DFT results

According to r2SCAN ΔSCF on HSE06 geometries, a Si atom (bonded to 5 O at 1.65 to 1.83 Å; 1.8 Å from the defect's centre; 4.7 Å into the amorphous SiO2 from the interface) at an O dangling bond (backed by one Si) (charge -1; 5.8 Å into the amorphous SiO2 from the interface) in a stack of SiO2 layer on the (110) surface of silicon (remark: atoms' shifts narrowly missed their lab check; one small model of the interface; atoms move off their sites; the frozen core made Si's shifts 12% too large in test molecules) has a core-level Si 2p binding-energy shift (relative to the same atom without the defect) of -1.05 eV.